Simulation summary

According to hybrid DFT (HSE06), the Hf3Ru2Ni (110) surface in P4/mmm (4.5 Å slab) has a near-Fermi-level density of states (DOS, window half-width ≈ 0.2 eV) of 0.496 states/eV per atom.

According to BEEF-vdW, the Sr2Zn6Ga3 (10-10) surface in P-62m (13.3 Å slab) has a near-Fermi-level density of states (DOS, window half-width ≈ 0.2 eV) of 0.438 states/eV per atom.

According to HISS, the Y4Ag2ZnAl (10-10) surface in R-3m (4.4 Å slab) has a near-Fermi-level density of states (DOS, window half-width ≈ 0.2 eV) of 0.739 states/eV per atom.

According to optB86b-vdW, a (110) film of Ru2Rh2NiAl5 (about 8 Å thick, with Pt for the outermost Ru) (remark: doubtful) has a near-Fermi-level density of states (DOS, window half-width ≈ 0.2 eV) of 0.373 states/eV per atom.

According to r²SCAN+D3(BJ)-ATM+SOC, the (111) surface of Ca2Rh in Fm-3m (11.8 Å film) has a near-Fermi-level density of states (DOS, window half-width ≈ 0.2 eV) of 0.851 states/eV per atom.

At the r²SCAN+rVV10 level, a freestanding sheet of PdV2Te6 in C2/m (2L) shows a near-Fermi-level density of states (DOS, window half-width ≈ 0.2 eV) of 0.483 states/eV per atom, a spin polarization around the Fermi energy of 49.94 % and a highest spin moment of any atom of 1.839 μ_B.

According to DFT (LDA), the Au3Ge2 (010) surface in P-1 (15.8 Å slab) (remark: doubtful) has a near-Fermi-level density of states (DOS, window half-width ≈ 0.2 eV) of 0.408 states/eV per atom.

According to DFT (r2SCAN), the (11-20) surface of ZrPtGe in P63mc (8.6 Å film) has a near-Fermi-level density of states (DOS, window half-width ≈ 0.2 eV) of 0.449 states/eV per atom.

At the rMS-RPBEl level, CaNi2Ga2 in I4/mmm shows a near-Fermi-level density of states (DOS, window half-width ≈ 0.2 eV) of 0.578 states/eV per atom.

At the HISS level, hexagonal CoS shows a near-Fermi-level density of states (DOS, window half-width ≈ 0.2 eV) of 0.332 states/eV per atom and an avg. Fermi velocity vF of 5.936 10⁵ m/s.

At the HISS level, a (11-20)-oriented slab of ScInAl (approximately 14 Å thick, with Cd on the outermost Al sites) shows a near-Fermi-level density of states (DOS, window half-width ≈ 0.2 eV) of 0.385 states/eV per atom.

According to r²SCAN+SOC, the Ti2Pd2In (100) surface in P4/mbm (14.7 Å slab) has a near-Fermi-level density of states (DOS, window half-width ≈ 0.2 eV) of 0.915 states/eV per atom.